1. KPt2P2 (I4/mmm): PET-MAD-S 1.6 (machine-learned potential) (remark: without LO-TO splitting) highest-frequency Γ mode without LO–TO splitting 311 cm-1
2. Hf3TiO8 (I-42m): DFT-PBEsol (remark: without LO-TO splitting) highest-frequency Γ mode without LO–TO splitting 736 cm-1
3. CdPb3SSeTe2 (Cm): DFT-PBEsol (remark: without LO-TO splitting) highest-frequency Γ mode without LO–TO splitting 221 cm-1
4. Cs₂AuCl (R3̄m): DFT (r2SCAN) (remark: without LO-TO splitting) highest-frequency Γ mode without LO–TO splitting 112 cm-1